Q: What does HSE give for interstitial Si (Siᵢ) in c-Si (charge -1, spin 1/2, about C2v symmetry, nucleus: Si with 4 Si at 2.35 to 2.36 Å, 6.72 Å from the atom with the most spin, mean of 4 alike) (remark: probably depends on the cell's size; sensitive to the k-mesh; rough, as it's sensitive to the k-mesh; the isotropic part lacks core polarization)?
A: The isotropic hyperfine constant a(²⁹Si) is -6.49 MHz and the axial spin-dipolar term b of the ²⁹Si A-tensor (A∥ = a_iso + 2b) is -0.28 MHz.